Calculated properties

rhombohedral Cd$_{2}$Zn$_{5}$S$_{4}$Se$_{3}$ (R3m, #160)
functional: r²SCAN
volume: 22.5 A^3/atom

cubic YScPtPd (F-43m, #216)
functional: BLYP
volume: 20.5 A^3/atom